Crystal; Space group; Functional; Result
Sc3IrGa2AlGe2; No. 38; r2SCAN; "Sc 3d orbital occupancy per atom 1.9; occupied Sc 3d band center relative to the Fermi level -2.53 eV; Ir 5d orbital occupancy per atom 8.1; occupied Ir 5d band center relative to the Fermi level -3.47 eV; Ga 4s orbital occupancy per atom 1.1; occupied Ga 4s band center relative to the Fermi level -7.67 eV"
Ni7Cu4Zn; No. 2; r2SCAN; "Ni 3d orbital occupancy per atom 8.9; occupied Ni 3d band center relative to the Fermi level -1.84 eV; Cu 3d orbital occupancy per atom 9.8; occupied Cu 3d band center relative to the Fermi level -3.07 eV; Zn 3d orbital occupancy per atom 10; occupied Zn 3d band center relative to the Fermi level -7.45 eV"
CsInNbCl6; C2/c; r²SCAN+rVV10; "Cl 3p orbital occupancy per atom 5.4; occupied Cl 3p band center relative to the valence band maximum -3.93 eV"
Sr2IrAuAl4; No. 38; r2SCAN; "Ir 5d orbital occupancy per atom 8.4; occupied Ir 5d band center relative to the Fermi level -2.88 eV; Au 5d orbital occupancy per atom 9.6; occupied Au 5d band center relative to the Fermi level -5.78 eV; Al 3p orbital occupancy per atom 2.5; occupied Al 3p band center relative to the Fermi level -2.86 eV"
CuAu-ordered CuInTe2; -; r²SCAN+rVV10; "Cu 3d orbital occupancy per atom 9.8; occupied Cu 3d band center relative to the valence band maximum -2.26 eV; In 5s orbital occupancy per atom 1.2; occupied In 5s band center relative to the valence band maximum -6.45 eV; In 5p orbital occupancy per atom 1.7; Te 5s orbital occupancy per atom 1.7"
Ti6InAl5; No. 71; r2SCAN; "Al 3p orbital occupancy per atom 2.4; occupied Al 3p band center relative to the Fermi level -2.99 eV"
V5Fe6Sn; No. 71; r2SCAN; "Sn 5p orbital occupancy per atom 3.4; occupied Sn 5p band center relative to the Fermi level -4.14 eV"
ZrPSe; Immm; r2SCAN; "Zr 4d orbital occupancy per atom 2.9; P 3p orbital occupancy per atom 3.6; occupied P 3p band center relative to the Fermi level -2.86 eV; Se 4p orbital occupancy per atom 4.5; occupied Se 4p band center relative to the Fermi level -2.94 eV"
La3In2Al; No. 164; r2SCAN; "La 5d orbital occupancy per atom 2.2; occupied La 5d band center relative to the Fermi level -1.78 eV; La 4f orbital occupancy per atom 0.1; occupied La 4f band center relative to the Fermi level -1.00 eV; In 5s orbital occupancy per atom 1.2; occupied In 5s band center relative to the Fermi level -5.39 eV"
Ca3CdN; Pm-3m; r2SCAN; "Cd 4d orbital occupancy per atom 10; occupied Cd 4d band center relative to the valence band maximum -8.62 eV; N 2p orbital occupancy per atom 4.9; occupied N 2p band center relative to the valence band maximum -1.65 eV"
Tl2SnAs2Se6; No. 147; r²SCAN+rVV10; "As 4s orbital occupancy per atom 1.7; occupied As 4s band center relative to the valence band maximum -10.74 eV; As 4p orbital occupancy per atom 2.9; Se 4p orbital occupancy per atom 4.4; occupied Se 4p band center relative to the valence band maximum -2.33 eV"
Ba2AgAs3; No. 69; r²SCAN+rVV10; "Ba 5p orbital occupancy per atom 6.0; occupied Ba 5p band center relative to the Fermi level -13.72 eV; Ag 4d orbital occupancy per atom 9.8; occupied Ag 4d band center relative to the Fermi level -5.37 eV; As 4s orbital occupancy per atom 1.8; occupied As 4s band center relative to the Fermi level -10.74 eV"
LaGaAl2; Amm2; r2SCAN; "Ga 4p orbital occupancy per atom 2.1; occupied Ga 4p band center relative to the Fermi level -2.92 eV; Al 3p orbital occupancy per atom 2.0; occupied Al 3p band center relative to the Fermi level -3.04 eV"
BaRuIn3; No. 221; r2SCAN; "Ba 5p orbital occupancy per atom 5.9; occupied Ba 5p band center relative to the Fermi level -14.41 eV; Ru 4d orbital occupancy per atom 7.6; occupied Ru 4d band center relative to the Fermi level -2.39 eV; In 5s orbital occupancy per atom 1.3; occupied In 5s band center relative to the Fermi level -5.62 eV"
LiCa2CeTe4; P2/m; r²SCAN+rVV10; "Ce 5d orbital occupancy per atom 1.8; Ce 4f orbital occupancy per atom 1.3; occupied Ce 4f band center relative to the valence band maximum -0.16 eV; Te 5s orbital occupancy per atom 1.8; occupied Te 5s band center relative to the valence band maximum -10.55 eV; Te 5p orbital occupancy per atom 5.1"
C6H4N2O6; No. 14; r²SCAN+rVV10; "N 2p orbital occupancy per atom 1.8; occupied N 2p band center relative to the valence band maximum -7.73 eV"
Zr3SnO8; No. 215; r2SCAN; "O 2p orbital occupancy per atom 5.0; occupied O 2p band center relative to the valence band maximum -2.12 eV"
YRhPd2Ga4; No. 166; r2SCAN; "Y 4d orbital occupancy per atom 2.0; occupied Y 4d band center relative to the Fermi level -2.22 eV; Rh 4d orbital occupancy per atom 8.4; occupied Rh 4d band center relative to the Fermi level -2.94 eV; Pd 4d orbital occupancy per atom 9.2; occupied Pd 4d band center relative to the Fermi level -3.82 eV"
Ca2NiIr3Ga4; No. 115; r2SCAN; "Ni 3d orbital occupancy per atom 8.9; occupied Ni 3d band center relative to the Fermi level -1.66 eV; Ir 5d orbital occupancy per atom 8.3; occupied Ir 5d band center relative to the Fermi level -2.57 eV; Ga 4s orbital occupancy per atom 1.2; occupied Ga 4s band center relative to the Fermi level -7.00 eV"
CaScNi2As2; P63/mmc; r2SCAN; "Sc 3d orbital occupancy per atom 2.0; occupied Sc 3d band center relative to the Fermi level -2.90 eV; Ni 3d orbital occupancy per atom 9.0; occupied Ni 3d band center relative to the Fermi level -1.91 eV; As 4s orbital occupancy per atom 1.6; occupied As 4s band center relative to the Fermi level -11.82 eV"
PtBi2Te; No. 62; r²SCAN+rVV10; "Te 5s orbital occupancy per atom 1.9; occupied Te 5s band center relative to the Fermi level -11.71 eV; Te 5p orbital occupancy per atom 4.3; occupied Te 5p band center relative to the Fermi level -3.33 eV"
Cs2KCl3; P-3m1; r²SCAN+rVV10; "Cs 5p orbital occupancy per atom 6.0; occupied Cs 5p band center relative to the valence band maximum -5.86 eV; K 3p orbital occupancy per atom 6.0; occupied K 3p band center relative to the valence band maximum -10.88 eV; Cl 3p orbital occupancy per atom 5.8; occupied Cl 3p band center relative to the valence band maximum -0.33 eV"
CoFe(PO4)2; No. 1; r²SCAN+U; "O 2p orbital occupancy per atom 5.1; occupied O 2p band center relative to the valence band maximum -2.96 eV"
Y2Rh5As2; No. 123; r2SCAN; "Y 4d orbital occupancy per atom 2.0; occupied Y 4d band center relative to the Fermi level -2.68 eV; Rh 4d orbital occupancy per atom 8.3; occupied Rh 4d band center relative to the Fermi level -2.42 eV; As 4s orbital occupancy per atom 1.5; occupied As 4s band center relative to the Fermi level -12.49 eV"